First-principles data

InGa$_{3}$N$_{3}$As (#8) by MACE-MPA-0 (machine-learned potential) => lowest optical-branch frequency at the BZ center (negative for an imaginary mode) 83.75 1/cm
BeZnTe2 (Cm), (010) surface, 4.1 Å film by r²SCAN => E$_{vac}$ − E$_{CBM}$ 2.7 eV
HfSn$_{3}$Se$_{8}$ (#2), $\mathrm{Sb_{Se}}$ defect (site 1 of 4), substituted fraction x = 1/16 by vdW-DF-cx (remark: doubtful: it includes the strain energy of another functional's geometry) => substitutional energy 1.4 eV
TlAuSe (#12) by r²SCAN => cell parameter a 10.74 angstrom, b-axis lattice constant 6.728 angstrom, unit-cell parameter c 5.559 angstrom
Hg$_{2}$Zn$_{3}$S$_{5}$ (#44) by GAM (remark: doubtful: it includes the strain energy of another functional's geometry) => formation energy per atom -0.4 eV/atom
Si4GeSn3 (Amm2) by r²SCAN => calculated energy separation between the highest filled and lowest empty states 0.000 eV
UO2 (Fm-3m), neutral U vacancy, 24-atom cell, O-rich by SevenNet-0 (machine-learned potential) => formation enthalpy -5.4 eV
Hf$_{4}$ZrC$_{2}$N$_{3}$(100) surface (#12), film thickness 18.6 Å by r²SCAN => γ$_{surf}$ 2.9 J/m2
Zr4TaNbSi4 (P4/m) by HSE06 (remark: doubtful: it includes the strain energy of another functional's geometry) => formation energy per atom -1.0 eV/atom
Ti$_{2}$Co$_{2}$Cu(100) surface (#127), film thickness 10.0 Å by HISS => E$_{vac}$ − E$_{F}$ 3.8 eV
Y$_{3}$GeTe$_{2}$(010) surface (#12), film thickness 6.3 Å by PBEsol => γ$_{surf}$ 1.4 J/m2
Pt2PdCu3 (P4/mmm), (110) surface, 5.8 Å film by r²SCAN => E$_{vac}$ − E$_{F}$ 5.2 eV
HfCo$_{4}$Ge$_{6}$(001) surface (#121), film thickness 12.8 Å by r²SCAN => E$_{vac}$ − E$_{F}$ 5.1 eV
In$_{4}$GaAs$_{4}$N (#87) by SCAN+rVV10 (remark: doubtful: it includes the strain energy of another functional's geometry) => energy of mixing ΔE$_{mix}$ (reference states: In$_{4}$GaN$_{5}$ and In$_{4}$GaAs$_{5}$, both in space group I4/m) 99.66 meV/atom
RbSrSb(100) surface (#129), film thickness 11.2 Å by r²SCAN => E$_{vac}$ − E$_{CBM}$ 1.9 eV
CsKCd$_{2}$Sb$_{2}$ (#164), $\mathrm{Va_{Sb}}$[0] defect, supercell of 24 atoms by DD-r2SCANH (remark: doubtful: the moment doesn't fit the electron count, so bands are partly filled on this k-mesh) => calculated energy separation between the highest filled and lowest empty states 0.000 eV, total magnetic moment per cell 0.500 μB, largest local magnetic moment (spin contribution) 0.030 μB